We ran LDA on Ge$_3$TeSe$_8$ (space group R$\bar{3}$m) (at the lattice parameters of Sn$_3$TeSe$_8$) and found that its density of states within about 0.4 eV of the Fermi level is 0.404 states/eV per atom.

We ran MS-B86bl on YAl$_3$ (space group R$\bar{3}$m) and found that its density of states within about 0.4 eV of the Fermi level is 0.317 states/eV per atom.

We ran HSEsol on Pb$_3$Zn$_2$HgTe$_6$ (space group C2/m) (at the lattice parameters of Pb$_3$Sn$_2$HgTe$_6$) and found that its density of states within about 0.4 eV of the Fermi level is 0.141 states/eV per atom.

We ran vdW-DF-cx on LaAuGa (space group Imm2) and found that its density of states within about 0.4 eV of the Fermi level is 0.555 states/eV per atom.

We ran LDA on NbW$_3$S$_8$ (space group C2/m) and found that its density of states within about 0.4 eV of the Fermi level is 0.390 states/eV per atom.

When Ta$_3$P$_5$ (space group Cmcm) (-1.5% (010) biaxial strain) is calculated with r²SCAN, the density of states within about 0.4 eV of the Fermi level is 0.519 states/eV per atom, the energy relative to the unstrained cell is 5.316 meV/atom and the mean in-plane stress, positive in tension is -2.916 GPa.

We ran LDA on trigonal ZrNb2ReS8 (space group P3m1) (ε_biax = -0.8% in the (0001) plane) and found that its density of states within about 0.4 eV of the Fermi level is 0.618 states/eV per atom and its largest spin moment on one atom is 0.000 μB.

When ordered Fe$_3$Al$_{0.5}$Ga$_{0.5}$Si$_2$ (space group I4/mmm) is calculated with AM05, the density of states within about 0.4 eV of the Fermi level is 0.638 states/eV per atom.

We ran rVV10 on ZrMo$_3$Se$_2$Te$_6$ (space group P3m1) and found that its density of states within about 0.4 eV of the Fermi level is 0.330 states/eV per atom, its shear modulus (Hill average) is 16.53 GPa, its Young's modulus (Hill average) is 43.29 GPa, its elastic constant C11 is 82.13 GPa, its elastic constant C12 is 42.27 GPa and its elastic constant C13 is 16.03 GPa.

We ran r2SCAN+D3(BJ) on TiTaSe (space group P4/nmm) and found that its density of states within about 0.4 eV of the Fermi level is 0.549 states/eV per atom.

We ran HSE06 on Nb$_{11}$Os (space group Immm) and found that its density of states within about 0.4 eV of the Fermi level is 0.894 states/eV per atom.

When Ta$_2$VFeCo$_2$ (space group C2/m) is calculated with r²SCAN, the density of states within about 0.4 eV of the Fermi level is 1.076 states/eV per atom, the highest zone-centre vibration of the computed cell is 341.1 cm⁻¹ and the energy of mixing from Ta2VFe3 and Ta2VCo3 in the R-3m structure is 46.56 meV/atom.

We ran HSE06 on Mg$_2$Y$_6$Ga$_3$Si (space group I4mm) (-2.4% (001) biaxial strain, out-of-plane dimension fixed) and found that its density of states within about 0.4 eV of the Fermi level is 0.449 states/eV per atom, its energy relative to the unstrained cell is 12.14 meV/atom and its mean in-plane stress, positive in tension is -3.550 GPa.

We ran r2SCAN+rVV10 on Ti$_3$V$_2$CrN$_6$ (space group C2/m) and found that its density of states within about 0.4 eV of the Fermi level is 0.456 states/eV per atom, its spin polarisation near the Fermi level is 12.93 % and its largest spin moment on one atom is 2.350 μB.

When GeSi11C2 (space group R3m) (-2.4% uniaxial strain along [0001]) is calculated with optB88-vdW, the density of states within about 0.4 eV of the Fermi level is 0.082 states/eV per atom.

We ran r²SCAN on GdCoSi$_3$ (space group Fmm2) and found that its density of states within about 0.4 eV of the Fermi level is 0.296 states/eV per atom, its spin polarisation near the Fermi level is 1.90 % and its largest spin moment on one atom is 7.048 μB.

We ran HSE06 on La6N4SeS (space group C2/m) and found that its density of states within about 0.4 eV of the Fermi level is 0.194 states/eV per atom and its energy of mixing from La3N2S and La3N2Se in the P-3m1 structure is 3.768 meV/atom.

We ran revTPSS on Cd2SnPbSb4 (space group I-4) and found that its density of states within about 0.4 eV of the Fermi level is 0.138 states/eV per atom.

We ran r2SCAN+rVV10 on Hf2SnPtSe8 (space group P3m1) (on the lattice of Hf2SnPtS8) and found that its density of states within about 0.4 eV of the Fermi level is 0.115 states/eV per atom.

When V$_5$FeRu$_2$ (space group Cmmm) is calculated with r²SCAN, the density of states within about 0.4 eV of the Fermi level is 0.968 states/eV per atom and the highest zone-centre vibration of the computed cell is 310.4 cm⁻¹.

When HfSnS$_2$Se$_2$ (space group P$\bar{1}$) is calculated with MS-B86bl, the density of states within about 0.4 eV of the Fermi level is 0.152 states/eV per atom.

We ran SG4 on Cu$_9$SnRh$_2$ (space group Immm) and found that its density of states within about 0.4 eV of the Fermi level is 0.528 states/eV per atom and its energy of mixing from Cu3Sn and Cu3Rh in the I4/mmm structure is -18.55 meV/atom.

When ordered In$_{1.5}$Ga$_{1.5}$N$_2$Sb (space group P3m1) is calculated with r²SCAN, the density of states within about 0.4 eV of the Fermi level is 0.184 states/eV per atom.

When PdIr$_7$Si$_4$ (space group I$\bar{4}$2m) is calculated with PBEsol, the density of states within about 0.4 eV of the Fermi level is 0.681 states/eV per atom, the shear modulus (Hill average) is 74.32 GPa, the Young's modulus (Hill average) is 203.8 GPa, the elastic constant C11 is 453.8 GPa, the elastic constant C12 is 171.3 GPa and the elastic constant C13 is 164.8 GPa.

We ran TASK on ordered La$_2$Al$_2$Se$_{0.5}$S$_{0.5}$ (space group C2/m) and found that its density of states within about 0.4 eV of the Fermi level is 0.339 states/eV per atom.

When La3YSc4Sb4 (space group I4mm) (+1.8% shear strain between [001] and [100]) is calculated with HISS, the density of states within about 0.4 eV of the Fermi level is 0.615 states/eV per atom, the energy relative to the unstrained cell is 1.103 meV/atom and the shear stress is 0.711 GPa.

When ZnAs$_2$ (space group P$\bar{3}$m1) is calculated with LDA (remark: doubtful), the density of states within about 0.4 eV of the Fermi level is 0.385 states/eV per atom.

We ran HSE12 on Co$_6$Zn$_3$Si$_2$Ge (space group Cmmm) (+2% (001) biaxial strain, out-of-plane dimension fixed) and found that its density of states within about 0.4 eV of the Fermi level is 0.295 states/eV per atom, its energy relative to the unstrained cell is 12.92 meV/atom and its mean in-plane stress, positive in tension is 9.010 GPa.

When Ca$_2$Co$_4$B$_4$ON (space group Cmmm) is calculated with r²SCAN, the density of states within about 0.4 eV of the Fermi level is 0.507 states/eV per atom, the shear modulus (Hill average) is 99.01 GPa, the Young's modulus (Hill average) is 254.2 GPa, the highest zone-centre vibration of the computed cell is 1157 cm⁻¹, the energy of mixing from CaCo2B2N and CaCo2B2O in the I4/mmm structure is -0.722 meV/atom and the Poisson's ratio (Hill average) is 0.284.

We ran PBEsol on CuSnAs$_2$ (space group I$\bar{4}$2d) and found that its density of states within about 0.4 eV of the Fermi level is 0.446 states/eV per atom, its shear modulus (Hill average) is 13.25 GPa, its Young's modulus (Hill average) is 37.37 GPa, its elastic constant C11 is 76.21 GPa, its elastic constant C12 is 67.75 GPa and its elastic constant C13 is 62.84 GPa.

We ran HSE06 on Ta$_3$C$_2$Si (space group P6$_3$/mmc) and found that its density of states within about 0.4 eV of the Fermi level is 0.388 states/eV per atom.

When ordered Hf$_{0.5}$Zr$_{1.5}$Mo$_3$Cr (space group R3m) is calculated with PBEsol, the density of states within about 0.4 eV of the Fermi level is 0.684 states/eV per atom, the shear modulus (Hill average) is 62.37 GPa, the Young's modulus (Hill average) is 169.7 GPa, the highest zone-centre vibration of the computed cell is 341.9 cm⁻¹, the energy of mixing from Hf2Mo3Cr and Zr2Mo3Cr in the R-3m structure is -0.283 meV/atom and the Poisson's ratio (Hill average) is 0.360.